First-principles data

Task: estimate the DFT (r2SCAN) result for Mn substituting for Ru at the Σ3 (112)[1-10] symmetric tilt grain boundary in CsCl-type RuAl (4.59 solute atoms per nm²) (remark: the solute changed the boundary's structure).
Answer: shortest Mn–Ru interatomic distance 2.54 Å, shortest Mn–Al interatomic distance 2.57 Å, Q_Bader of solute Mn 0.29 e, increase in normal expansion over the pure, solute-free grain boundary 0.00 Å and manganese solute magnetic moment 3.41 Bohr magnetons